Calculations on (cyclopentadienyl)trimethoxohafnium adsorbed on a full inhibitor layer of butanethiol (bound by BuSH + OH* → C4H9S* + H2O; 3.3 per nm²) on amorphous HfO2 with 6.7 OH per nm² (1.19 nm² cell, gas at 10 Pa) with transition-state theory on optB88-vdW//r2SCAN+rVV10 (remark: not checked against measurements; one patch of a glass that a learned potential made; with estimated vibrations) yield a log10 of the equilibrium fractional coverage by the intact molecule, ignoring reactions (250 °C) of -6.1.

With transition-state theory on r2SCAN+rVV10, we obtain for MoO2Cl2 adsorbed on a full inhibitor layer of butanethiol (bound by BuSH → C4H9S* + ½ H2; 6.1 per nm²), less one molecule per cell, on bare (111) face of copper (1.48 nm² cell, gas at 10 Pa) (remark: not checked against measurements; the inhibitors move aside, over an unknown barrier; with estimated vibrations) a log10 of the equilibrium fractional coverage by the intact molecule, ignoring reactions (400 °C) of -4.2.